Formula	Symmetry	Method	V/N [Å^3/atom]
SbBPAs	Pmm2, orthorhombic	PBEsol	20.7
In4AsPSb2	Cm, monoclinic	HSE06	30.8